Calculated properties

wurtzite indium(III) arsenide (P6$_3$mc), (0001)-plane biaxial strain: -4.5%, cell clamped out of plane
functional: r2SCAN
energy relative to the unstrained cell: 56.74 meV/atom
mean in-plane stress, positive in tension: -7.773 GPa

triclinic CdAlGaSe$_3$Te (P1), (100) in-plane biaxial strain of +1.5%
functional: SOGGA
energy relative to the unstrained cell: 2.272 meV/atom
mean in-plane stress, positive in tension: 0.975 GPa

GdScO3 (Pnma), +1% uniaxial strain along [100]
functional: SevenNet-l3i5 (machine-learned potential)
energy relative to the unstrained cell: 0.841 meV/atom
uniaxial stress, positive in tension: 2.112 GPa

monoclinic ZnSeF (C2), (001) in-plane biaxial strain of +0.8%
functional: r²SCAN+D3(BJ)-ATM
energy relative to the unstrained cell: 0.508 meV/atom
mean in-plane stress, positive in tension: 0.498 GPa

zircon-type hafnium orthosilicate, (110) in-plane biaxial strain of -1%
functional: SevenNet-l3i5 (machine-learned potential)
energy relative to the unstrained cell: 2.177 meV/atom
mean in-plane stress, positive in tension: -3.186 GPa

InAl2P2As (I-4m2), -1.5% biaxial strain in the (110) plane
functional: MACE-MPA-0 (machine-learned potential)
energy relative to the unstrained cell: 3.213 meV/atom
mean in-plane stress, positive in tension: -1.475 GPa

monoclinic Ba$_4$PI$_4$Br (C2/m), (100)-plane biaxial strain: +1.6%, cell clamped out of plane
functional: r2SCAN
energy relative to the unstrained cell: 2.866 meV/atom
mean in-plane stress, positive in tension: 0.585 GPa

monoclinic Li$_5$CuO$_4$ (C2/m), (100) in-plane biaxial strain of -1.5%
functional: r2SCAN
energy relative to the unstrained cell: 2.284 meV/atom
mean in-plane stress, positive in tension: -2.647 GPa

monoclinic Ba$_2$AgAuO$_4$ (C2/m), +1.12% [100]/[001] shear strain
functional: r2SCAN
energy relative to the unstrained cell: 0.242 meV/atom
shear stress: 0.387 GPa

HgSc₂Se₂Te₂ (C2, No. 5), +3% biaxial strain in the (001) plane, other dimensions held
functional: SevenNet-0 (machine-learned potential)
energy relative to the unstrained cell: 7.465 meV/atom
mean in-plane stress, positive in tension: 1.100 GPa

rhombohedral SrCdAsI (R$\bar{3}$m), (0001) in-plane biaxial strain of +2%
functional: LDA
energy relative to the unstrained cell: 5.706 meV/atom
mean in-plane stress, positive in tension: 1.439 GPa

rhombohedral FrYSe$_2$ (R$\bar{3}$m), +0.8% [11$\bar{2}$0] uniaxial strain
functional: r²SCAN+SOC
energy relative to the unstrained cell: 0.364 meV/atom
uniaxial stress, positive in tension: 0.433 GPa

Ti3TaNb2W3Al3 (Imm2), +2% biaxial strain in the (001) plane
functional: PBEsol
energy relative to the unstrained cell: 6.657 meV/atom
mean in-plane stress, positive in tension: 3.540 GPa

orthorhombic Nb$_5$Cr (Cmmm), (010)-plane biaxial strain: -3.6%, cell clamped out of plane
functional: SevenNet-l3i5 (machine-learned potential)
energy relative to the unstrained cell: 54.96 meV/atom
mean in-plane stress, positive in tension: -14.88 GPa

Cd2SnO4 (Pbam), +2.4% biaxial strain in the (100) plane, other dimensions held
functional: r²SCAN+SOC
energy relative to the unstrained cell: 14.63 meV/atom
mean in-plane stress, positive in tension: 7.232 GPa

elpasolite caesium silver bismuth chloride, (001) in-plane biaxial strain of -1.6%
functional: mBEEF
energy relative to the unstrained cell: 2.093 meV/atom
mean in-plane stress, positive in tension: -0.610 GPa

trigonal Sn$_3$Ge$_4$C (P3m1), +2% [0001] uniaxial strain
functional: PET-OMAD-S (machine-learned potential)
energy relative to the unstrained cell: 3.357 meV/atom
uniaxial stress, positive in tension: 2.197 GPa

rhombohedral PbSnSSe (R3m), (0001)-plane biaxial strain: +2.4%, cell clamped out of plane
functional: HSE06
remark: doubtful: a control may not isolate what it is meant to, or may not be quite as described
energy relative to the unstrained cell: 9.969 meV/atom
mean in-plane stress, positive in tension: 2.439 GPa

monoclinic GaAl$_3$N$_4$ (C2/m), (001) in-plane biaxial strain of -3%
functional: OFR2
energy relative to the unstrained cell: 29.81 meV/atom
mean in-plane stress, positive in tension: -19.44 GPa

Mo4W5 (P-3m1), +1.5% shear strain between [1-100] and [0001]
functional: EAM (force field)
energy relative to the unstrained cell: 1.621 meV/atom
shear stress: 2.181 GPa

monoclinic Cd$_3$ZnSe$_3$Te (Cm), +1.5% [100] uniaxial strain
functional: r2SCAN
energy relative to the unstrained cell: 0.982 meV/atom
uniaxial stress, positive in tension: 0.733 GPa

4H-elemental silver (P6$_3$/mmc), -2.4% [11$\bar{2}$0] uniaxial strain
functional: TM
remark: doubtful
energy relative to the unstrained cell: 3.559 meV/atom

cubic AcSCl (F$\bar{4}$3m), (111) in-plane biaxial strain of +1%
functional: r²SCAN+D4
energy relative to the unstrained cell: 1.335 meV/atom
mean in-plane stress, positive in tension: 0.730 GPa

C16 Zr$_2$Ni, +2.25% [110] uniaxial strain
functional: EAM (force field)
energy relative to the unstrained cell: 3.532 meV/atom
uniaxial stress, positive in tension: 2.771 GPa